Computed values

According to Boltzmann equation in PET-MAD, on a structure that the potential relaxed and DFT didn't, tetragonal AlGeRe (I4mm) (temperature: 300) has a mean phonon thermal conductivity κph at 300 K from the Peierls-Boltzmann equation with a learned interatomic potential of 20.23 W/m-K, a κph at 300 K along the most thermally conductive direction, from the BTE using a machine learning potential (MLP) of 20.49 W/m-K, a MLIP-BTE phonon thermal conductivity at 300 K, minimised over all directions of 20.10 W/m-K, a ratio of maximum to minimum directional lattice thermal conductivity at 300 K from the Boltzmann transport equation with a machine learning interatomic potential of 1.02, an average lattice thermal conductivity without isotope scattering at 300 K from the Boltzmann transport equation with a machine-learned interatomic potential of 20.80 W/m-K and a mean relative phonon linewidth at 300 K (BTE, machine-learning potential) of 0.65 %.
At the r2SCAN meta-GGA level, Ag8Zn3Si2 (I-43m) shows a formation energy of 0.13 eV atom⁻¹.